Calculated properties

orthorhombic Sc₂SiSe(010) surface (Cmcm), slab thickness = 10.4 Å by HSE06 -> workfunction 3.40 eV
Ni3Ge2 (R-3m), (0001) surface, 12.2 Å film by LDA -> average DOS within approximately ±0.2 eV of the Fermi level 0.612 states/eV per atom
monoclinic GaYI₄ (C2/m) by TASK -> computed bandgap energy 2.14 eV
monoclinic AlInAsSb (Pm), neutral Sb vacancy (V(Sb)) (next to 2 Al and 2 In), 24 atoms per supercell by LAK -> computed energy separation between the highest filled and lowest empty states 0.000 eV
Ca3PtGa3Sn2 (P-62m), (10-10) surface, 18.7 Å film by r²SCAN -> avg. NN distance rNN 2.827 Å, distance between the top and bottom atomic planes of the slab 17.52 Å, minimum interatomic distance 2.668 Å
monoclinic SnPb₃S₄ (Pm), Cu dopant on a Sn site (Cu(Sn)), substitution level 1/4 by rVV10 -> a-axis lattice constant 6.009 Å, lattice constant b 4.210 Å, lattice parameter c 8.474 Å, average bond length at the dopant site (6 nearest neighbors) 2.845 Å, change in average atomic volume -1.040 %
Ba2NiF6 (P-3m1) by PBEsol -> polycrystalline shear modulus in the Voigt-Reuss-Hill approximation 34.55 GPa, polycrystalline Young's modulus (Hill) 90.56 GPa, elastic stiffness coefficient c11 127.5 GPa, elastic stiffness coefficient c12 54.11 GPa, elastic stiffness coefficient c13 58.43 GPa, elastic stiffness coefficient c33 119.8 GPa
monoclinic Mo₄W₂Ta(010) surface (Cm), slab thickness = 6.3 Å by HSE12s (remark: doubtful: it includes the strain energy of another functional's geometry) -> surface formation energy 3.96 J/m^2
tetragonal Ta₃B₂ (P4/mbm), S dopant on a B site (S(B)), substitution level 1/12 by HSE06 (remark: doubtful: it includes the strain energy of another functional's geometry) -> ΔE_sub 0.75 eV
rhombohedral Sn₆AgCuAu₆ (R3) by rev-vdW-DF2 -> average DOS within approximately ±0.4 eV of the Fermi level 0.356 states/eV per atom
BaNiO2 (Cmcm), (100) surface, 8.4 Å film by HSE06 -> electron affinity χ 3.07 eV
hexagonal Sr₂Zn₂GeSn(112̄0) surface (P6̄m2), slab thickness = 4.5 Å by r2SCAN+rVV10 -> computed Eg^dir 0.452 eV
tetragonal MoBe₁₂ (I4/mmm), neutral Be antisite on the Mo site (Be(Mo)), 52 atoms per supercell by PBEsol -> average DOS within approximately ±0.4 eV of the Fermi level 0.159 states/eV per atom
tetragonal SnCu₃(100) surface (I4/mmm), slab thickness = 3.8 Å by HSE06 (remark: doubtful) -> average DOS within approximately ±0.2 eV of the Fermi level 0.324 states/eV per atom
RuNi3InSi7 (Amm2), middle pair by PBEsol -> closest separation of the In atom pair 3.663 Å
Cu2InGaSe4 (I-4) by r²SCAN -> computed bandgap energy 1.43 eV
tetragonal AlPdMg₄(100) surface (I422), slab thickness = 13.4 Å by LDA -> workfunction 3.67 eV
tetragonal Fr₂AsOF₅(100) surface (I4mm), slab thickness = 6.4 Å by HSE06 -> avg. NN distance rNN 2.058 Å, distance between the top and bottom atomic planes of the slab 5.247 Å, minimum interatomic distance 1.656 Å
Ca2PtPdSn4 (Amm2), Au substituting for Pd, 1 in 4 by vdW-DF3-opt1 -> average DOS within approximately ±0.4 eV of the Fermi level 0.349 states/eV per atom
orthorhombic Zn₂Mg₅Ca (Immm) by LDA -> E_f -0.08 eV atom⁻¹
hexagonal W₃NbCN₃ (P6̄m2), Ta dopant on a W site (Ta(W)), substitution level 1/9 by r²SCAN -> ΔE_sub -1.96 eV
ZrNb2MoS8 (Pmm2) by rVV10 (remark: doubtful: two programs disagree under rVV10) -> average DOS within approximately ±0.4 eV of the Fermi level 0.515 states/eV per atom
trigonal FeMgRb₂H₆(112̄0) surface (P3̄m1), slab thickness = 11.9 Å by v2-sregTM -> electron affinity χ 1.70 eV
orthorhombic In₃AlO₄ (Amm2) by PBEsol -> polycrystalline shear modulus in the Voigt-Reuss-Hill approximation 25.46 GPa, polycrystalline Young's modulus (Hill) 70.16 GPa, maximum zone-centre phonon frequency ω_max of the modelled cell 634.1 cm⁻¹, energy of mixing ΔE_mix (reference states: InO and AlO, both in space group I4/mmm) -19.45 meV atom⁻¹, Poisson's ratio from the Hill-averaged bulk and shear moduli 0.378, longitudinal acoustic velocity (polycrystalline average) 4.900 km s⁻¹